Simulation summary

TlCu3O2 [P2], at p = 5 GPa by PET-MAD-S 1.6 (machine-learned potential) (remark: doubtful: it relaxed to a cell whose proportions differ from the given one's by over 8%; without LO-TO splitting) -> top zone-centre optical mode 719 cm⁻¹